Simulation summary

Within RPBE, the (110) surface plane of kagome-staircase Ni3O8V2 (slab: large) is found to have an adsorption energy of H by RPBE of -0.79 eV.

The (101) surface plane of C4Nb3Ta2 in C2/m, monoclinic (slab: large) was studied in RPBE, where its adsorption energy of H by RPBE equals -0.96 eV.

The (1110) surface plane of Be4CdTe5 in I-4m2, tetragonal was studied in RPBE, where its adsorption energy of H by RPBE equals 1.27 eV.

Within RPBE, the (211) surface plane of B2Fe2Rh in P4/mbm, tetragonal is found to have an adsorption energy of H by RPBE of -0.30 eV, an adsorption energy of S by RPBE of -1.53 eV and an adsorption energy of H less that of S by RPBE of 1.24 eV.

The (110) surface plane of AlCeCu2Ni2 in Cmmm, orthorhombic (slab: large) was studied in RPBE, where its adsorption energy of H by RPBE equals -0.65 eV, its adsorption energy of OH by RPBE equals -1.64 eV and its adsorption energy of H less that of OH by RPBE equals 0.98 eV.

Within RPBE, the (10-10) surface plane of AlNZr2 MAX phase is found to have an adsorption energy of H by RPBE of -0.762 eV.

Within RPBE, the (11-20) surface plane of Hg2Mg7 in P-3m1, trigonal is found to have an adsorption energy of H by RPBE of -0.01 eV, an adsorption energy of OH by RPBE of -1.54 eV and an adsorption energy of H less that of OH by RPBE of 1.53 eV.

Within RPBE, the (111) surface of CeIn3 in Pm-3m is found to have an adsorption energy of H by RPBE of 0.02 eV.